We ran r2SCAN+rVV10 on the reaction N-H* + N-Ta(NMe2)4* → (N)2Ta(NMe2)3* + HNMe2 (later ligand exchange; following N-H* + Ta(NMe2)5 → N-Ta(NMe2)4* + HNMe2; the grafted Ta is bonded to one NH of the surface) on β-Si3N4(0001) (NH2: 6.0/nm², NH: 6.0/nm²) (1.50 nm² cell) and found that its TS bond length of the new H-N bond is 1.33 angstrom, its TS bond length of the new Ta-N bond is 2.53 angstrom, its TS bond length of the scissile N-H bond is 1.27 angstrom, its TS bond length of the scissile Ta-N bond is 2.36 angstrom and its saddle-point imaginary-mode frequency (lower bound) is 1034 cm⁻¹.
When the reaction O-P(NMe2)2* + H2O → O-P(NMe2)(OH)* + HNMe2 (co-reactant's ligand exchange; following O-H* + P(NMe2)3 → O-P(NMe2)2* + HNMe2; the grafted P is bonded to one O of the surface) on (101) surface of α-cristobalite SiO2 with 4.9 Q³ silanols per nm² (1.63 nm² cell) is calculated with r2SCAN+rVV10, the TS bond length of the new H-N bond is 1.01 angstrom, the TS bond length of the new P-O bond is 2.02 angstrom, the TS bond length of the scissile O-H bond is 2.19 angstrom and the TS bond length of the scissile P-N bond is 2.67 angstrom.
We ran r2SCAN+rVV10 on the reaction N-H* + Ti(NMe2)4 → N-Ti(NMe2)3* + HNMe2 (first ligand exchange) on Si(100)-2×1 slab with one NH2 on every dimer atom on one side of the row and one H on every dimer atom on the other (1.18 nm² cell) and found that its TS bond length of the new H-N bond is 1.31 angstrom, its TS bond length of the new Ti-N bond is 2.34 angstrom, its TS bond length of the scissile N-H bond is 1.29 angstrom, its TS bond length of the scissile Ti-N bond is 2.11 angstrom and its saddle-point imaginary-mode frequency (lower bound) is 1219 cm⁻¹.
We ran r2SCAN+rVV10 on the reaction Si-H* + SiH2(NEt2)2 → Si-SiH2(NEt2)* + HNEt2 (ligand exchange on a hydrogen-ended surface) on hydrogen-terminated (100) surface of Si0.5Ge0.5 (2×1 reconstruction, one H per dimer atom) (1.22 nm² cell) (remark: one random arrangement of the alloy; the saddle covers only part of the step) and found that its d(H–N) at the TS (bond formed) is 1.03 angstrom, its transition-state interatomic distance of the Si–Si bond made in the reaction is 2.94 angstrom, its TS bond length of the Si–H bond that is cleaved is 2.51 angstrom, its TS bond length of the Si–N bond that is cleaved is 1.92 angstrom and its lower bound on the imaginary mode frequency at the first-order saddle point is 40 cm⁻¹.